r²SCAN predicts that Ti4AlC3 (space group P63/mmc) has an absorptive part of the interband relative permittivity at 0.5 eV of 41, an absorptive part of the interband relative permittivity at 0.75 eV of 27, an absorptive part of the interband relative permittivity at 1 eV of 21, an absorptive part of the interband relative permittivity at 1.25 eV of 25, an absorptive part of the interband relative permittivity at 1.5 eV of 21 and an absorptive part of the interband relative permittivity at 2 eV of 23.
r²SCAN+rVV10 predicts that Ba2SiS (space group Cmcm) has an absorptive part of the interband relative permittivity at 0.5 eV of 2.7, an absorptive part of the interband relative permittivity at 0.75 eV of 6.6, an absorptive part of the interband relative permittivity at 1 eV of 8.4, an absorptive part of the interband relative permittivity at 1.25 eV of 4.2, an absorptive part of the interband relative permittivity at 1.5 eV of 4.7 and an absorptive part of the interband relative permittivity at 2 eV of 4.4.
r²SCAN gives Zr4CoAg (space group P4/mcc) an absorptive part of the interband relative permittivity at 0.5 eV of 132, an absorptive part of the interband relative permittivity at 0.75 eV of 72, an absorptive part of the interband relative permittivity at 1 eV of 46, an absorptive part of the interband relative permittivity at 1.25 eV of 42, an absorptive part of the interband relative permittivity at 1.5 eV of 30 and an absorptive part of the interband relative permittivity at 2 eV of 18.
r²SCAN+rVV10 predicts that Hg4ZnTe5 (space group R3m) has an absorptive part of the interband relative permittivity at 3 eV of 7.9 and an absorptive part of the interband relative permittivity at 5 eV of 8.3.
r²SCAN gives LiRuSn4 (space group I4/mcm) an absorptive part of the interband relative permittivity at 0.5 eV of 31, an absorptive part of the interband relative permittivity at 0.75 eV of 19, an absorptive part of the interband relative permittivity at 1 eV of 16, an absorptive part of the interband relative permittivity at 1.25 eV of 22, an absorptive part of the interband relative permittivity at 1.5 eV of 24 and an absorptive part of the interband relative permittivity at 2 eV of 23.
r²SCAN predicts that Ta2FeNi9 (space group P4/mmm) has an absorptive part of the interband relative permittivity at 0.5 eV of 19, an absorptive part of the interband relative permittivity at 0.75 eV of 25, an absorptive part of the interband relative permittivity at 1 eV of 34, an absorptive part of the interband relative permittivity at 1.25 eV of 51, an absorptive part of the interband relative permittivity at 1.5 eV of 50 and an absorptive part of the interband relative permittivity at 2 eV of 36.
r²SCAN+U gives Mn2CrO6 (space group P-31m) an absorptive part of the interband relative permittivity at 0.5 eV of 17, an absorptive part of the interband relative permittivity at 0.75 eV of 5.8, an absorptive part of the interband relative permittivity at 1 eV of 2.0, an absorptive part of the interband relative permittivity at 1.25 eV of 1.6, an absorptive part of the interband relative permittivity at 1.5 eV of 1.4 and an absorptive part of the interband relative permittivity at 2 eV of 2.4.
r²SCAN gives Y3RhIn3Sn2 (space group P-62m) an absorptive part of the interband relative permittivity at 0.5 eV of 15, an absorptive part of the interband relative permittivity at 0.75 eV of 8.6, an absorptive part of the interband relative permittivity at 1 eV of 15, an absorptive part of the interband relative permittivity at 1.25 eV of 18, an absorptive part of the interband relative permittivity at 1.5 eV of 29 and an absorptive part of the interband relative permittivity at 2 eV of 19.
r²SCAN gives Ca2Ag3AuGa4 (space group P-4m2) an absorptive part of the interband relative permittivity at 3 eV of 4.1 and an absorptive part of the interband relative permittivity at 5 eV of 5.3.
r²SCAN gives Sc2TaAl9 (space group P4/mmm) an absorptive part of the interband relative permittivity at 3 eV of 18 and an absorptive part of the interband relative permittivity at 5 eV of 12.
r²SCAN gives hcp Tm an absorptive part of the interband relative permittivity at 0.5 eV of 24, an absorptive part of the interband relative permittivity at 0.75 eV of 22, an absorptive part of the interband relative permittivity at 1 eV of 21, an absorptive part of the interband relative permittivity at 1.25 eV of 22, an absorptive part of the interband relative permittivity at 1.5 eV of 20 and an absorptive part of the interband relative permittivity at 2 eV of 18.
r²SCAN predicts that YScW4 (space group F-43m) has an absorptive part of the interband relative permittivity at 3 eV of 14 and an absorptive part of the interband relative permittivity at 5 eV of 9.0.
r²SCAN predicts that BaLaAuSi3 (space group Fmmm) has an absorptive part of the interband relative permittivity at 3 eV of 15 and an absorptive part of the interband relative permittivity at 5 eV of 8.5.
r²SCAN gives Sr2PtAuAl4 (space group Amm2) an absorptive part of the interband relative permittivity at 3 eV of 10 and an absorptive part of the interband relative permittivity at 5 eV of 4.9.
r²SCAN gives WN (space group Cm) an absorptive part of the interband relative permittivity at 3 eV of 15 and an absorptive part of the interband relative permittivity at 5 eV of 14.
r²SCAN predicts that Sc2ZrNi4Si4 (space group Immm) has an absorptive part of the interband relative permittivity at 3 eV of 14 and an absorptive part of the interband relative permittivity at 5 eV of 11.